Computed values

formula, space group, functional, remark, enthalpy of mixing ΔH_mix from the R-3m end members Te2As2Se and Te2P2Se [meV atom⁻¹]
Te4AsP3Se2, Cm, SCAN+rVV10, doubtful: the cell and its end members may not have kept one structure, -1.744
Te4As3PSe2, Cm, r²SCAN+D3(BJ), doubtful: the cell and its end members may not have kept one structure, 3.751